{"formula": "Ga3NP2(010)", "sg": "Imm2, orthorhombic", "case": "21.9 Å thin film", "xc": "DFT (PBEsol)", "electron affinity (EA) [eV]": 4.92}
{"formula": "InSbS3", "sg": "C2/m, monoclinic", "case": "ultrathin sheet, 1 layer thick", "xc": "r²SCAN+D3(BJ)", "electron affinity (EA) [eV]": 4.51}
{"formula": "ordered Mg0.5Zn0.5S0.5Se0.5(11-20)", "sg": "R3m, rhombohedral", "case": "8.0 Å thin film", "xc": "HSE06@PBE", "electron affinity (EA) [eV]": 3.18}
{"formula": "RbBrF2", "sg": "R-3m", "case": "(11-20) surface, 4.6 Å film", "xc": "DFT (r2SCAN)", "electron affinity (EA) [eV]": 2.90}
{"formula": "SrBiO2Br(010)", "sg": "P21/m, monoclinic", "case": "8.5 Å thin film", "xc": "DFT (r2SCAN)", "electron affinity (EA) [eV]": 2.29}
{"formula": "ZrReS4", "case": "Bi_Re in a sheet, 1 out of 6", "xc": "r²SCAN+SOC", "electron affinity (EA) [eV]": 5.81}
{"formula": "Hg3STe2(010)", "sg": "Cmc21, orthorhombic", "case": "3.8 Å thin film", "xc": "r²SCAN+D3(BJ)", "electron affinity (EA) [eV]": 4.08}
{"formula": "Y2CI2", "sg": "R-3m, rhombohedral", "case": "ultrathin sheet, 2 ML", "xc": "HSEsol", "electron affinity (EA) [eV]": 4.53}